1. monoclinic C12F8N4S2 (C2/m, #12), pressurized to 4.5 GPa: r²SCAN+D3(BJ) (remark: doubtful: the cell may not be fully relaxed) volume per atom 10 A^3/atom
2. monoclinic Sr6LiMgIn4 (C2/m, #12), ε_[100] = -1.5%, uniaxial: hybrid DFT (HSE06) volume per atom 34 A^3/atom
3. hexagonal MgLa2N (P63/mmc, #194): DFT-PBEsol volume per atom 25 A^3/atom
4. trigonal InGa5P2Sb4 (P3m1, #156), (0001) in-plane biaxial strain of -0.75%: SOGGA volume per atom 26 A^3/atom